First-principles data

With r2SCAN+D3(BJ), we obtain for trigonal InGaAlP<sub>3</sub> in P3m1, trigonal (ε_[0001] = +0.8%, uniaxial) a hole mass (harmonic mean over directions) of 0.276 m_e, an energy relative to the unstrained cell of 0.607 meV/atom and a uniaxial stress, positive in tension of 1.201 GPa.
Calculations on 2H-AlN with DFT (LDA) yield a hole mass (harmonic mean over directions) of 0.683 m_e.